First-principles data

* K<sub>3</sub>Np<sub>2</sub>PuTe<sub>6</sub> [C2/m, #12]: r²SCAN+rVV10 CBM effective mass 6.40 m0
* NaEu(C<sub>2</sub>O<sub>4</sub>)(SO<sub>3</sub>)·3H<sub>2</sub>O [P-1, #2]: r²SCAN+rVV10 mean Bader atomic volume of sodium 8.4 Å3, mean Bader atomic volume of europium 14.5 Å3, mean Bader atomic volume of hydrogen 2.0 Å3, mean Bader atomic volume of carbon 4.9 Å3, mean Bader atomic volume of sulfur 13.1 Å3, mean Bader atomic volume of oxygen 16.1 Å3